According to DFT-r2SCAN, GaAlAs2 (P-4m2) with a substitutional Mg concentration of 3.4×10²⁰/cm³ (3.12% of Al lattice sites) (ordered alloy, neutral dopants in a periodic supercell, undoped r2SCAN lattice parameters, without SOC) (remark: not checked against measurements) has a number of mobile holes per impurity atom of 1.